Simulation summary

compound  case  method  remark  result
CH₂OH adsorbed on the (321) face of molybdenum already covered with 2.4 cyclopentadienyl ligands per square nanometer  lateral cell area: 1.67 nm²  r2SCAN+rVV10//rev-vdW-DF2  the same calculation in rev-vdW-DF2 missed its lab check on clean surfaces; the layer has a lower arrangement that the search missed  reaction energy to form it from the gases CH₄, H₂O and H₂ 0.88 eV
H adatom on the Rh(111) surface with an initial H areal density of 9.9 nm⁻²  lateral cell area: 1.01 nm²  RPBE//rev-vdW-DF2  the same calculation in rev-vdW-DF2 missed its lab check on clean surfaces  formation energy referenced to gas-phase H₂ -0.32 eV; change in adsorption energy relative to the clean surface (positive = weaker binding) 0.05 eV